Computed values

At the r²SCAN, from the optical spectrum level, Ta2Ni3Si (P63/mmc) shows a plasma energy of the free electrons of 3.42 eV.
According to r²SCAN, from the optical spectrum, NaLi2Ga (Fm-3m) has a plasma energy of the free electrons of 5.92 eV.
At the r²SCAN+rVV10, from the optical spectrum level, Ta3N4 (I4/mmm, #139) shows a plasma energy of the free electrons of 6.87 eV.
According to r²SCAN, from the optical spectrum, CdZnGa2 (P42/mnm) has a plasma energy of the free electrons of 5.13 eV.